DFT results

Calculations on HCHO* → HCO* + H* on Ir(111) precovered with 2.9 PF3/nm² (simulation cell of 1.03 nm² in the surface plane) with r2SCAN+rVV10//rev-vdW-DF2 (remark: not checked against measurements) yield a ΔrE for separately adsorbed species of -0.68 eV.
Calculations on the reaction PH3(g) → PH2* + H* (dissociative adsorption; PH2 goes to the In rest atom and H to the In adatom) at an adatom and the nearest rest atom (bare In and bare In) on clean InN(0001)-2×2 with In adatoms (1.30 nm² cell) with rev-vdW-DF2//r2SCAN+rVV10 (remark: not checked against measurements; its electronic state is in doubt) yield a reaction energy relative to the separated reactants of -1.10 eV.
Calculations on the reaction Cl(g) + H* → HCl(g) (abstraction by a radical) at a surface Ge atom on H-covered Ge(110) (1.36 nm² cell) with rev-vdW-DF2//r2SCAN+rVV10 (remark: not checked against measurements) yield an energy of the separated products relative to the separated reactants of -1.55 eV, an E_rxn with the gaseous product still adsorbed, relative to the separated reactants of -1.77 eV and an E_des (product) of 0.22 eV.
With optB88-vdW//rev-vdW-DF2, we obtain for the reaction TiF4* + SiH3* → TiF3* + SiH3F* on Si/Ti-terminated Ti5Si3(0001) (remark: this method puts whole depositions too far uphill; the program warned about an electronic state) a ΔrE for separately adsorbed species of -0.08 eV.
Calculations on CH3CH(ads) → CH3(ads) + CH(ads) on mixed-terminated (Co/Si) CoSi2(110) with optB88-vdW//rev-vdW-DF2 (remark: not checked against measurements) yield a ΔrE for separately adsorbed species of 0.27 eV.
Calculations on RuCl2(CO)(ads) → RuCl2(ads) + CO(ads) on mixed-terminated (Al/Ru) RuAl(110) with rev-vdW-DF2 (remark: this method puts whole depositions too far uphill) yield a ΔrE for separately adsorbed species of -0.17 eV.
Calculations on the elementary step SiF2I2* + * → SiF2I* + I* on Mo5Si3(110) with Si termination with optB88-vdW//rev-vdW-DF2 (remark: not checked against measurements) yield a ΔrE for separately adsorbed species of -1.87 eV.
With RPBE//rev-vdW-DF2, we obtain for the reaction CH3OH* + Cl* → CH3O* + HCl* on Rh(211) precovered with 5.6 Cl per nm² (simulation cell of 1.07 nm² in the surface plane) (remark: not checked against measurements) a ΔrE for separately adsorbed species of 0.73 eV.
Calculations on the reaction Hf(CH3O)(MeCp)2(CH3)(NH3)* → Hf(CH3O)(MeCp)2(CH3)* + NH3* on Hf/N-terminated HfN(100) with RPBE//rev-vdW-DF2 (remark: this method puts whole depositions too far uphill) yield a ΔrE for separately adsorbed species of -0.89 eV.
With RPBE//r2SCAN+rVV10, we obtain for the reaction N-H* + Ti(NMe2)4 → N-Ti(NMe2)3* + HNMe2 (first ligand exchange) on (NH2 + H)/AlN(10-10) at a coverage of one NH2 on each surface Al and one H on each surface N (periodic cell with a 0.93 nm² cross section) (remark: not checked against measurements; other bonds change too) a reaction energy with reactants and products at infinite separation of 1.59 eV, a net energy change for adsorption plus surface reaction, starting from separated reactants and excluding product desorption of 1.91 eV and an energy cost of releasing the product molecule from the surface into the gas phase of -0.33 eV.
Calculations on SiBrI3* ⟶ SiBrI2* + I* on the Si-terminated ZrSi2(021) surface (c < a < b) with optB88-vdW//rev-vdW-DF2 (remark: not checked against measurements; an adsorbed state has a lower form, perhaps behind a barrier) yield a ΔrE for separately adsorbed species of -1.70 eV.
Calculations on the reaction N2H4* + F* → NH2NH* + HF* on Ru(0001) precovered with 11.8 F per nm² (simulation cell of 1.02 nm² in the surface plane) with optB88-vdW//rev-vdW-DF2 (remark: not checked against measurements; an adsorbed state may be short-lived) yield a ΔrE for separately adsorbed species of -0.01 eV.
With rev-vdW-DF2, we obtain for the reaction SiHBr2* → SiBr2* + H* on Si-terminated hexagonal MoSi2(10-11) (remark: not checked against measurements; the surface itself rearranges; a bond is so stretched that an adsorbate may be little more than its pieces) a ΔrE for separately adsorbed species of -0.45 eV.
Calculations on the reaction Al(C2H5)Cl* → AlCl* + C2H5* on Al-terminated Ni2Al3(10-11) with optB88-vdW//rev-vdW-DF2 (remark: this method puts whole depositions too far uphill) yield a ΔrE for separately adsorbed species of -0.44 eV.
With r2SCAN+rVV10, we obtain for the reaction N2H4(g) + H* → N2H3* + H2(g) (exchange with a surface group; the molecule's H atom bonds to the surface group's H atom, and the rest of the molecule stays on the surface) at a surface Ga atom on otherwise clean GaN(10-10) (1.32 nm² cell) (remark: not checked against measurements) an energy of the separated products relative to the separated reactants of -0.55 eV, a reaction energy from separated reactants to separated products, best site found of -1.22 eV, an E_rxn with the gaseous product still adsorbed, relative to the separated reactants of -0.75 eV and an E_des (product) of 0.20 eV.
Calculations on the surface reaction CCHCH2CHCCHCHC_ads → CCHCHCHCCHCHC_ads + H_ads on single-crystal Pt(111) with optB88-vdW//rev-vdW-DF2 (remark: not checked against measurements) yield a ΔrE for separately adsorbed species of 0.25 eV.
With r2SCAN+rVV10//rev-vdW-DF2, we obtain for the surface reaction HCO(ads) → CH(ads) + O(ads) on ScSi(010) with mixed Sc/Si termination (c < a < b) (remark: not checked against measurements) a ΔrE for separately adsorbed species of -0.95 eV.
Calculations on the ligand transfer O* + Hacnac → O-H* + acnac* (acnac = 4-iminopent-2-en-2-olate), which hands acnac to a top Y atom (originally bonded to 5 O) on bare bixbyite Y2O3(111) (1.94 nm² cell) with ωB97M-V//r2SCAN+rVV10 (remark: not checked against measurements; the ligand ends on another atom) yield a reaction energy from the separated reactants to the product of -2.63 eV.
Calculations on the reaction Si-O + CH3OH → Si-OCH3 + H-O of one molecule with one Si-O bond in organosilicate glass (SiCOH) with CH3/Si = 1 (Si22C22O33H66 model) (one bond chosen as representative, 1.62 Å long, coordination 3 O + 1 C at the attacked Si and 2 Si at the leaving O, angle at that O 132°) with r2SCAN+rVV10 (remark: this method missed its lab check on reaction energies; the glass is a bond-switching model) yield a reaction energy ΔE referenced to the isolated molecule and the bare glass, negative if favorable of 0.24 eV.
With rev-vdW-DF2, we obtain for Ta(CH3)2(NH2)Cl2* → Ta(CH3)(NH2)Cl2* + CH3* on the N-terminated ε-TaN(10-11) surface (remark: this method puts whole depositions too far uphill; a bond is so stretched that an adsorbate may be little more than its pieces) a ΔrE for separately adsorbed species of -0.77 eV.
Calculations on the reaction SiH2Cl2 → SiH2Cl* + Cl* (dissociative adsorption) on bare wurtzite ZnO(10-10) (1.34 nm² cell) with r2SCAN+rVV10 (remark: not checked against measurements) yield a reaction energy referenced to the separated reactants, for the most favorable site found of -2.72 eV.
Calculations on the ligand transfer F* + SnCl4 → Cl* + SnFCl3, which hands Cl to a top Al atom (originally bonded to 3 O and 3 F) on α-Al2O3(0001) slab with a fluorinated surface holding 15.3 F per nm² (lateral cell area of 1.37 nm²) with RPBE//r2SCAN+rVV10 (remark: not checked against measurements; a surface atom is also pulled from its site; the product has a lower form) yield a ΔE (separated reactants → separated products) of 2.26 eV and a reaction energy of the product desorption step of 0.05 eV.
With r2SCAN+rVV10//rev-vdW-DF2, we obtain for SiH2I2* → SiH2I* + I* on Ni/Si-terminated NiSi(111) with 2.6 preadsorbed PF3 per nm² (simulation cell of 1.16 nm² in the surface plane) (remark: not checked against measurements; it may split as it lands) a ΔrE for separately adsorbed species of -1.78 eV.
With RPBE//r2SCAN+rVV10, we obtain for the reaction C(CH3)3* → H* + CH2C(CH3)2(g) (β-hydride elimination; the group's β H atom goes to the Al atom that bore the alkyl) at two bonded surface atoms (Al-C(CH3)3 and bare As) on AlAs (110) surface, otherwise clean (1.36 nm² slab cell) (remark: not checked against measurements) a reaction energy to the separated products of 0.32 eV, a surface reaction energy excluding product desorption of 0.57 eV and an E_des (product) of -0.25 eV.